DFT results

TlScSb₂O₈ (space group Imm2, no. 44) by r2SCAN+rVV10 => bulk modulus 185 GPa